compound  symmetry  theory  remark  result
monoclinic CrBiO4  C2/c  HSE06  doubtful: it relaxed to a cell whose proportions differ from the given one's by over 8%  calculated bandgap 1.75 eV
orthorhombic ordered Hf0.5Zr0.5GeSb  Imma  HSE06  -  V/N 20.7 Å^3/atom
monoclinic Mg2Zn2HfSnO8  C2/m  LDA  -  average electron effective mass 0.30 m₀
rhombohedral NaScS2  R-3m  PET-OMAD-S (machine-learned potential)  -  V/N 19.7 Å^3/atom